Task: estimate the r²SCAN result for EuGdMg2 in P4/mmm, #123.
Answer: CIELAB lightness L* 74, CIELAB red-green coordinate a* 0.00, CIE b* 1 and CIELAB chroma 1

Task: estimate the r²SCAN result for La3RhGa in C2/m, #12.
Answer: CIELAB lightness L* 80, CIELAB red-green coordinate a* -2, CIE b* 5 and CIELAB chroma 5